* Mg₂Sb (space group P4/nmm): r2SCAN meta-GGA plasma frequency 5.37 eV, rms Fermi velocity 8.47 ×10⁵ m/s, resistivity times mean free path 15.4 ×10⁻¹⁶ Ω m², lowest plasma frequency 3.87 eV, highest plasma frequency 5.98 eV, resistivity times mean free path along best axis 12.9 ×10⁻¹⁶ Ω m²
* CsEuInTe₃ (space group Cmcm): r2SCAN+rVV10 nearest neighbours (In–Te) 2.76 Å, nearest neighbours (Eu–Te) 3.25 Å, nearest neighbours (Cs–Te) 3.84 Å
* LiAuO2 (space group I4122): r2SCAN meta-GGA electron effective mass 1.10 electron masses
* Ac₂MgCrO₆ (space group P2₁/c): HSE06 hybrid DFT sizes of the largest moments within atomic spheres (Cr) 1.67 μB
* AsPS₄ (space group P1̄): HSE06 hybrid DFT calculated band gap 3.11 eV
* Ti3CoAl2C (space group Fd-3m): r2SCAN meta-GGA permittivity at 633 nm (ε1) 0.83, permittivity at 633 nm (ε2) 18
* Sr₂Ti₂SbAsOF₂ (space group I4mm): r2SCAN meta-GGA bulk over shear modulus 1.68, longitudinal sound speed 5.15 km/s, transverse sound speed 2.97 km/s, mean sound speed 3.29 km/s, Debye temperature 369 K, minimum lattice thermal conductivity 0.87 W/(m K)
* MgTiO₃ (space group P1̄): r2SCAN meta-GGA electron mass (at 7° from b) 2.4 m_e, electron mass (normal to the bc plane) 4.7 m_e, electron mass (at 15° from the normal to the ab plane) 5.8 m_e